{"formula": "one adsorbed Pb atom on an Os(0001) substrate", "xc": "r2SCAN+rVV10", "shortest distance to an Os atom at the transition state of the lowest-barrier hop [angstrom]": 2.80, "height above the topmost atom of the clean surface at the saddle point of the lowest-barrier hop [angstrom]": 2.43, "Bader charge at the saddle point of the lowest-barrier hop [e]": 0.49, "absolute Hirshfeld spin moment of the adatom at the saddle point of the easiest hop [μ_B]": 0.00}